Calculated properties

When Ga2S3 (gallium sesquisulfide) [Cm] is calculated with BLYP+D3, the calculated direct gap Eg,dir is 1.512 eV. When Ga2S3 (Cc) is measured, the band gap is 3.2 eV. We ran BEEF-vdW on GeSn5C2 [Pm] (remark: doubtful: it includes the strain energy of another functional's geometry) and found that its E_f is 0.54 eV per atom. When KOsOBr4 [C2/m] (-1.6% axial strain in the [001] direction) is calculated with vdW-DF-cx, the cell volume per atom is 24.5 Å3/atom. We ran MACE-MPA-0 (machine-learned potential) on NiWSb2 [P63/mmc] and found that its cell volume per atom is 19.2 Å3/atom. When Li2HPSe4 [P1] is calculated with PET-OMat-S (machine-learned potential), the wavenumber of the lowest-lying optical phonon at the Brillouin zone centre (negative if imaginary) is 56.34 cm-1. When Li2CaAg2P2 [R-3m] ((10-10) in-plane biaxial strain of -0.8%) is calculated with r²SCAN, the cell volume per atom is 17.3 Å3/atom. We ran PET-MAD-S 1.6 (machine-learned potential) on Rb2SeI6 [Fm-3m] and found that its bulk modulus K is 11 GPa. We ran GGA-PBEsol on Cd8SeTe7 [Pmm2] (remark: without LO-TO splitting) and found that its highest Γ-point phonon frequency is 170 cm-1.